First-principles data

* Ti8C2N3 (C2/m): DFT (r2SCAN) volume 11.8 Å³ per atom
* AgSrO2 (C2/m): HSE06, of the electrons alone, at long wavelengths birefringence 0.781, refractive index 2.417
* Zn2CaP2 (P-3m1): DFT (r2SCAN) formation energy -0.85 eV per atom
* RhInSr3O6 (R-3c): r²SCAN+rVV10 density 6.33 g/cm³, energy above competing phases -57 meV/atom, cohesive energy 5.30 eV/atom
* Sr3P4 (Fdd2): AMSET without the carriers' screening of phonons (r²SCAN's bands fitted to HSE06's, with spin-orbit coupling) share of polar phonons in the pure crystal's scattering of electrons at 600 K 95 %, ratio of the best axis's peak power factor with electrons at 600 K by AMSET to the worst axis's at that doping 4.3, peak power factor with electrons at 600 K by AMSET along the best axis 16.3 μW/(cm K²), conductivity with 10¹⁹ electrons per cm³ at 600 K by AMSET 14 S/cm, mobility with 10¹⁹ electrons per cm³ at 600 K by AMSET 9 cm²/(V s)
* alpha-nitrate of potash (Pnma), temperature: 300, bands: hse06, carriers: holes, doping: 19: strained cells' stresses (r²SCAN+rVV10) longitudinal modulus, as AMSET was given it 36 GPa
* In2CdCu2Se5 (C222_1), (101) face: DFT (r2SCAN) ionization potential 5.16 eV
* Na6HgBi5 (Cmmm): DFT (r2SCAN) volume 27.8 Å³ per atom